## rhombohedral PbPd5 (R-3m, #166)
r2SCAN results
shear modulus G: 36 GPa
elastic modulus (E): 100 GPa

## orthorhombic BeNbRu (Pmma, #51)
r2SCAN results
shear modulus G: 147 GPa
elastic modulus (E): 365 GPa

## orthorhombic CuKO2 (Pnma, #62)
r²SCAN+U results
shear modulus G: 15 GPa
elastic modulus (E): 39 GPa

## monoclinic Ir7Si4Y3 (C2/m, #12)
r2SCAN results
shear modulus G: 98 GPa
elastic modulus (E): 253 GPa

## rhombohedral B12BeN2 (R-3m, #166)
r²SCAN+rVV10 results
shear modulus G: 216 GPa
elastic modulus (E): 502 GPa

## orthorhombic CaB5C2N2H3 (Cmc21, #36)
r2SCAN results
shear modulus G: 69 GPa
elastic modulus (E): 169 GPa

## Na5NdO4 (Immm)
r2SCAN results
shear modulus G: 36 GPa
elastic modulus (E): 89 GPa

## orthorhombic In3SbSe3 (Pnma, #62)
r²SCAN+rVV10 results
shear modulus G: 19 GPa
elastic modulus (E): 47 GPa

## monoclinic Ca6IrSr (C2/c, #15)
r2SCAN results
shear modulus G: 10 GPa
elastic modulus (E): 24 GPa

## monoclinic Ga3LiNi8O16 (Pm, #6)
r2SCAN results
shear modulus G: 75 GPa
elastic modulus (E): 200 GPa

## cubic CdCm2Se4 (Fd-3m, #227)
r²SCAN+rVV10 results
shear modulus G: 17 GPa
elastic modulus (E): 46 GPa

## Cr5Ge3 (Cc)
r2SCAN results
shear modulus G: 52 GPa
elastic modulus (E): 126 GPa

## Cs2MgSnS4 (C2)
r²SCAN+rVV10 results
shear modulus G: 8 GPa
elastic modulus (E): 20 GPa

## hexagonal Bi3Sc3Zr2 (P63/mcm, #193)
r²SCAN+rVV10 results
shear modulus G: 41 GPa
elastic modulus (E): 106 GPa

## tetragonal NbSiTc2 (P42/n, #86)
PBEsol results
shear modulus G: 97 GPa
elastic modulus (E): 258 GPa

## monoclinic NaP6Pd3 (C2/c, #15)
PBEsol results
shear modulus G: 53 GPa
elastic modulus (E): 137 GPa

## tetragonal AuCu4Sc3 (P4/mmm, #123)
r2SCAN results
shear modulus G: 39 GPa
elastic modulus (E): 104 GPa

## orthorhombic CaIn2S4 (Cccm, #66)
r2SCAN results
shear modulus G: 20 GPa
elastic modulus (E): 51 GPa

## trigonal Ge3O8Pb (P-3m1, #164)
r²SCAN+rVV10 results
shear modulus G: 99 GPa
elastic modulus (E): 251 GPa

## orthorhombic LaNa2O5P (Pna21, #33)
PBEsol results
shear modulus G: 34 GPa
elastic modulus (E): 84 GPa

## triclinic O21Y10 (P1, #1)
r²SCAN+rVV10 results
shear modulus G: 64 GPa
elastic modulus (E): 168 GPa

## monoclinic CuMnS2 (Cm, #8)
r2SCAN results
shear modulus G: 31 GPa
elastic modulus (E): 81 GPa

## rhombohedral CuLiTe2Zn (R3m, #160)
r2SCAN results
shear modulus G: 26 GPa
elastic modulus (E): 67 GPa

## trigonal Ga3Pt2 (P-3m1, #164)
r2SCAN results
shear modulus G: 46 GPa
elastic modulus (E): 124 GPa

## monoclinic Ca2La3N4 (C2/m, #12)
r2SCAN results
shear modulus G: 49 GPa
elastic modulus (E): 122 GPa

## orthorhombic CuLiO2 (Pnma, #62)
r2SCAN results
shear modulus G: 44 GPa
elastic modulus (E): 111 GPa

## monoclinic B2O6S (C2/m, #12)
r²SCAN+rVV10 results
shear modulus G: 22 GPa
elastic modulus (E): 55 GPa

## hexagonal AsB4P3 (P63mc, #186)
r²SCAN+rVV10 results
shear modulus G: 165 GPa
elastic modulus (E): 371 GPa

## BN (F-43m)
r²SCAN+rVV10 results
shear modulus G: 405 GPa
elastic modulus (E): 905 GPa
experiment: shear modulus 405 GPa (cubic, polycrystal, 298 K), Young's modulus 850 GPa (cubic, polycrystal, bulk, 100 nm indent depth, nanoindentation)

## triclinic GeO48W12Y11 (P1, #1)
r²SCAN+U results
shear modulus G: 56 GPa
elastic modulus (E): 143 GPa

## rhombohedral Ge2N3Ti4 (R-3m, #166)
r2SCAN results
shear modulus G: 115 GPa
elastic modulus (E): 288 GPa

## orthorhombic CsHfLiSe3 (Cmcm, #63)
r²SCAN+rVV10 results
shear modulus G: 25 GPa
elastic modulus (E): 61 GPa